First-principles data

According to r2SCAN+rVV10, an F atom (in F2S; bonded to S; one of 2 alike) of reacted SF4 (split into F2S (on Ge) and 2 × F (on Ge)) on clean Ge(100)-p(2×2) with buckled dimers (surface concentration Γ = 0.78 nm⁻²) (remark: other products may be lower) has a bond length F-S of 1.61 Å and a height above the adsorbate-free surface's top heavy atom of 2.3 Å.